{"formula": "β-Si3N4(0001) surface with 6.0 NH2 and 6.0 NH groups per nm²", "case": "Si atom (in a molecule with no bond to the surface; bonded to 3 O and C) of intact adsorbed Si(nPr)(OMe)3, areal coverage of 0.67 per square nanometer", "xc": "HSE06 ΔSCF on r2SCAN+rVV10 geometries", "remark": "its lab check passed, but had no case like this", "core-level Si 2p3/2 binding energy (from the vacuum level of the adsorbate-free surface, calibrated to one measured line) [eV]": 106.68, "core-level Si 2p3/2 binding-energy shift (relative to the substrate's own line) [eV]": 2.00}
{"formula": "Si0.5Ge0.5(100) with Si–OH and Ge–H on every dimer, alternating sides along the dimer row", "case": "surface Si atom (bonded to O, Si and Ge, and to C of the adsorbate; 1.5 Å below the adsorbate-free surface's top heavy atom) beside reacted CO (inserted into a surface Ge-Si bond), areal coverage of 0.82 per square nanometer", "xc": "PBEsol ΔSCF on r2SCAN+rVV10 geometries", "remark": "one random arrangement of the alloy; other products may be lower", "core-level Si 2p3/2 binding energy (from the vacuum level of the adsorbate-free surface, calibrated to one measured line) [eV]": 104.50, "core-level Si 2p3/2 binding-energy shift (relative to the substrate's own line) [eV]": 0.73}
{"formula": "Si(100)-2×1 surface saturated with H–Si–Si–OH dimers, all oriented the same way within a row", "case": "Si atom (in Cl4Si2; bonded to Cl and Si, and to 2 O of the surface) of the adsorbed product of the step O-H* + O-Si(SiCl3)Cl2* → (O)2Si(SiCl3)Cl* + HCl (earlier: Si2Cl6 binds at O-H and loses Cl as HCl; SiCl3 = trichlorosilyl), areal coverage of 0.85 per square nanometer", "xc": "r2SCAN ΔSCF on r2SCAN+rVV10 geometries", "remark": "its lab check passed, but had no case like this; the surface is metastable, as it has a lower form; the product may have lower forms", "core-level Si 2p3/2 binding energy (from the vacuum level of the adsorbate-free surface, calibrated to one measured line) [eV]": 106.82, "core-level Si 2p3/2 binding-energy shift (relative to the substrate's own line) [eV]": 3.25, "initial-state part of the Si 2p3/2 shift (relative to the substrate's own line) [eV]": 1.79, "final-state (screening) part of the Si 2p3/2 shift (relative to the substrate's own line) [eV]": 1.46}
{"formula": "AlN (10-10) face with all top aluminum sites singly occupied by OH and all top nitrogen sites singly occupied by hydrogen", "case": "Si atom (in Cl5Si2; bonded to 3 Cl and Si) of the adsorbed product of the step O-H* + Si2Cl6 → O-Si(SiCl3)Cl2* + HCl (SiCl3 = trichlorosilyl), areal coverage of 1.08 per square nanometer", "xc": "PBEsol ΔSCF on r2SCAN+rVV10 geometries", "remark": "its lab check passed, but had no case like this; the surface is metastable, as it has a lower form; the product may have lower forms", "core-level Si 2p3/2 binding energy (from the vacuum level of the adsorbate-free surface, calibrated to one measured line) [eV]": 107.58}
{"formula": "clean NiSi(010) surface (indexed in Pnma with b as the shortest axis)", "case": "surface Si atom (bonded to 6 Ni and Si, and to Ti of the adsorbate; 1.4 Å below the adsorbate-free surface's top heavy atom) beside reacted TiI4 (split into I2Ti (on Ni and Si), I (on Si) and I (on Ni)), areal coverage of 0.89 per square nanometer", "xc": "RPBE ΔSCF on r2SCAN+rVV10 geometries", "remark": "its lab check passed, but had no case like this; the thin slab distorts; the surface is metastable, as it has a lower form; other products may be lower", "core-level Si 2p3/2 binding energy (from the Fermi level, calibrated to one measured line) [eV]": 99.59, "core-level Si 2p3/2 binding-energy shift (relative to the substrate's own line) [eV]": -0.09}
{"formula": "pristine Mo(110)", "case": "Si atom (bonded to 2 Cl, and to 3 Mo of the surface) of intact adsorbed SiCl2, areal coverage of 0.89 per square nanometer", "xc": "RPBE ΔSCF on r2SCAN+rVV10 geometries", "remark": "its lab check passed, but had no case like this; at best metastable, as a reacted form is lower", "core-level Si 2p3/2 binding energy (from the Fermi level, calibrated to one measured line) [eV]": 100.06}
{"formula": "amorphous SiO2 with 4.1 OH per nm²", "case": "Si atom (in C3H9OSi; bonded to H, O and C, and to O of the surface) of the adsorbed product of the step O-H* + SiHMe(OEt)2 → O-SiHMe(OEt)* + EtOH, coverage 0.69 per nm²", "xc": "PBEsol ΔSCF on r2SCAN+rVV10 geometries", "remark": "its lab check passed, but had no case like this; one small patch, and a learned potential made the glass; the surface is metastable, as it has a lower form; the product may have lower forms", "core-level Si 2p3/2 binding energy (from the vacuum level of the adsorbate-free surface, calibrated to one measured line) [eV]": 107.38, "core-level Si 2p3/2 binding-energy shift (relative to the substrate's own line) [eV]": -1.20}
{"formula": "Ru(0001) surface with a 1/4 ML p(2×2) oxygen adlayer in hcp hollow sites", "case": "Si atom (bonded to H and 2 N, and to O and Ru of the surface) of intact adsorbed SiH2(NMe2)2, areal coverage of 0.99 per square nanometer", "xc": "r2SCAN ΔSCF on r2SCAN+rVV10 geometries", "remark": "its lab check passed, but had no case like this; at best metastable, as a reacted form is lower; a bond of the surface opens", "core-level Si 2p3/2 binding energy (from the Fermi level, calibrated to one measured line) [eV]": 100.43}
{"formula": "ZrO2(-111) (monoclinic, hydroxylated, bridging OH at 4.5 nm⁻²)", "case": "Si atom (bonded to C and 2 Cl, and to 2 O of the surface) of intact adsorbed Si(nPr)Cl3, areal coverage of 0.75 per square nanometer", "xc": "HSE06 ΔSCF on r2SCAN+rVV10 geometries", "remark": "its lab check passed, but had no case like this; partly dissociated, with a bond stretched by over 18%; at best metastable, as a reacted form is lower; a bond of the surface opens", "core-level Si 2p3/2 binding energy (from the vacuum level of the adsorbate-free surface, calibrated to one measured line) [eV]": 107.18}
{"formula": "bare CoSi2(111), ending in a Si-Co-Si trilayer", "case": "surface Si atom (bonded to 3 Co and 3 Si, and to O of the adsorbate; 0.1 Å below the adsorbate-free surface's top heavy atom; one of 3 alike) beside intact adsorbed Ti(OMe)4, coverage 0.91 per nm²", "xc": "r2SCAN ΔSCF on r2SCAN+rVV10 geometries", "remark": "its lab check passed, but had no case like this", "core-level Si 2p3/2 binding energy (from the Fermi level, calibrated to one measured line) [eV]": 99.73, "core-level Si 2p3/2 binding-energy shift (relative to the substrate's own line) [eV]": 0.34, "initial-state part of the Si 2p3/2 shift (relative to the substrate's own line) [eV]": 0.27, "final-state (screening) part of the Si 2p3/2 shift (relative to the substrate's own line) [eV]": 0.07}
{"formula": "hydroxylated wurtzite ZnO(0001) surface with 5.6 OH per nm² in bridge sites", "case": "Si atom (in Cl5Si2; bonded to 2 Cl and Si, and to O of the surface) of reacted Si2Cl6 (split into Cl5Si2 (on O) and Cl (on Zn)), areal coverage of 0.92 per square nanometer", "xc": "r2SCAN ΔSCF on r2SCAN+rVV10 geometries", "remark": "its lab check passed, but had no case like this; the slab has an unscreened polarization field; the slab's own field lowers the top's lines by roughly 0.2 eV against the substrate's; other products may be lower", "core-level Si 2p3/2 binding energy (from the vacuum level of the adsorbate-free surface, calibrated to one measured line) [eV]": 105.69}
{"formula": "clean m-HfO2(001)", "case": "Si atom (in Cl3Si; bonded to 3 Cl, and to O of the surface) of reacted SiCl4 (split into Cl3Si (on Hf and O) and Cl (on Hf)), areal coverage of 0.95 per square nanometer", "xc": "r2SCAN ΔSCF on r2SCAN+rVV10 geometries", "remark": "its lab check passed, but had no case like this; the surface is metastable, as it has a lower form; includes a rearrangement of the slab; other products may be lower", "core-level Si 2p3/2 binding energy (from the vacuum level of the adsorbate-free surface, calibrated to one measured line) [eV]": 109.13}
{"formula": "pristine Cu(111)", "case": "Si atom (bonded to 3 N and C) of intact adsorbed SiMe(NMe2)3, areal coverage of 1.14 per square nanometer", "xc": "PBEsol ΔSCF on r2SCAN+rVV10 geometries", "remark": "its lab check passed, but had no case like this; the hole is probably overscreened in this small cell", "core-level Si 2p3/2 binding energy (from the Fermi level, calibrated to one measured line) [eV]": 101.89}